{"formula": "La2SiTe2", "sg": "P21/m", "xc": "r2SCAN", "total magnetic moment per atom [μB per atom]": 0.0}
{"formula": "K2ZnSnO4", "sg": "I-4, No. 82", "xc": "HSE06", "calculated minimum vertical gap between the valence and conduction bands [eV]": 3.55, "density ρ [g/cm^3]": 4.00, "energy relative to the most stable decomposition products [meV per atom]": 17}
{"formula": "Se5S", "sg": "C2, No. 5", "xc": "r²SCAN+rVV10", "E_form [eV per atom]": 0.0}
{"formula": "Fe2Co", "sg": "P4/mmm, No. 123", "case": "(102) slab", "xc": "r2SCAN", "electron work function [eV]": 4.5}